* ScIr2Cd in Fm-3m, cubic: DFT (PBEsol) elastic stiffness c44 109.9 GPa, VRH Poisson's ratio 0.346, longitudinal sound velocity v_l (polycrystalline) 4.441 km/s, transverse acoustic velocity v_T in polycrystalline form 2.154 km/s, elastic-constant Debye temperature T_D 285.2 K
* La2YAlO6 in R-3: SevenNet-0 (machine-learned potential) elastic stiffness c44 39.01 GPa, VRH Poisson's ratio 0.336, longitudinal sound velocity v_l (polycrystalline) 5.704 km/s, transverse acoustic velocity v_T in polycrystalline form 2.837 km/s, elastic-constant Debye temperature T_D 398.9 K
* NaCl-type InP, at 1 GPa: r2SCAN meta-GGA elastic stiffness c44 34.16 GPa, VRH Poisson's ratio 0.294, longitudinal sound velocity v_l (polycrystalline) 4.982 km/s, transverse acoustic velocity v_T in polycrystalline form 2.691 km/s, elastic-constant Debye temperature T_D 326.7 K [observed: InP (F-43m) at ambient pressure: Poisson's ratio = 0.36, longitudinal speed of sound = 5.13 km/s, Debye temperature = 425 K; InP (zincblende, F-43m) at ambient pressure: transverse speed of sound = 3.1 km/s (300 K)]
* AgSn2Sb in R-3m: MACE-MPA-0 (machine-learned potential) elastic stiffness c44 22.26 GPa, VRH Poisson's ratio 0.377, longitudinal sound velocity v_l (polycrystalline) 2.725 km/s, transverse acoustic velocity v_T in polycrystalline form 1.210 km/s, elastic-constant Debye temperature T_D 135.8 K
* Gd2Fe2O3Se2 in I4/mmm, tetragonal: MACE-MPA-0 (machine-learned potential) elastic stiffness c44 25.27 GPa, VRH Poisson's ratio 0.308, longitudinal sound velocity v_l (polycrystalline) 4.415 km/s, transverse acoustic velocity v_T in polycrystalline form 2.325 km/s, elastic-constant Debye temperature T_D 300.1 K
* Zr3S in P6322, hexagonal: r2SCAN meta-GGA elastic stiffness c44 44.38 GPa, VRH Poisson's ratio 0.347, longitudinal sound velocity v_l (polycrystalline) 5.390 km/s, transverse acoustic velocity v_T in polycrystalline form 2.611 km/s, elastic-constant Debye temperature T_D 312.8 K
* HfSn5N8 in R-3m, rhombohedral: PET-OMat-S (machine-learned potential) elastic stiffness c44 86.12 GPa, VRH Poisson's ratio 0.250, longitudinal sound velocity v_l (polycrystalline) 6.130 km/s, transverse acoustic velocity v_T in polycrystalline form 3.538 km/s, elastic-constant Debye temperature T_D 489.7 K
* CdHg4Se2Te3 in I-4m2: Stillinger-Weber (force field) elastic stiffness c44 20.45 GPa, VRH Poisson's ratio 0.335, longitudinal sound velocity v_l (polycrystalline) 2.981 km/s, transverse acoustic velocity v_T in polycrystalline form 1.483 km/s, elastic-constant Debye temperature T_D 157.0 K